| formula | system | functional | remark | Et − Ev (+3/+2), Al0.25Ga0.75N [eV] | EC − Et (+3/+2, Al0.25Ga0.75N) [eV] | thermodynamic transition level ε(+3/+2) relative to the valence band maximum of amorphous SiO2 [eV] | thermodynamic transition level (+3/+2), energy below the conduction band minimum of amorphous SiO2 [eV] | Et − Ev (+2/+1), Al0.25Ga0.75N [eV] | EC − Et (+2/+1, Al0.25Ga0.75N) [eV] |
|---|---|---|---|---|---|---|---|---|---|
| N vacancy near the interface of a SiO2 layer on the polar faces of Al0.25Ga0.75N | in Al0.25Ga0.75N, 5.9 Å from interface 2 (Al0.25Ga0.75N (000-1), N face, against SiO2), 2 Al + 2 Ga neighbours | hybrid DFT (HSE06) | one site in one model; a metastable level; not converged with the cell's size; an unsure charge correction; this method missed its lab check | 1.11 | 2.61 | 2.07 | 5.40 | 1.07 | 2.65 |